DFT results

Compound  Case  Functional  Remark  Harmonic wavenumber (intensity-weighted mean) [cm-1]
hydroxylated (101) face of α-cristobalite SiO2 with 4.9 OH nm⁻² present as single silanols  band of the umbrella of CH3 bonded to Si (3 modes per cell) at the reacting site before the step O-SiMe3* + WF6 → O-WF5* + SiMe3F (earlier: SiMe3(NMe2) binds at O-H and loses NMe2 as HNMe2), cell covering 1.6 square nanometres  PBEsol  such values missed their lab check in r2SCAN+rVV10  1216